Calculated properties

According to r2SCAN, La2PdIn2 (C2/m) has a V/N of 29.0 Å3/atom.

According to r2SCAN, Sc5Ga2As2 (Cmce, orthorhombic) has a V/N of 20.0 Å3/atom.

According to r2SCAN, FrGaHP3O10 (C2, monoclinic) has a V/N of 14.5 Å3/atom.

At the r2SCAN level, Mg3Rh4B2 (P2/m, monoclinic) shows a V/N of 13.0 Å3/atom.